Computed values

Within DFT-PBEsol, a (110) slab of tetragonal AlAu5Zn4 (space group No. 123) (thickness t = 8.9 Å) is found to have a calculated bandgap of 0.00 eV.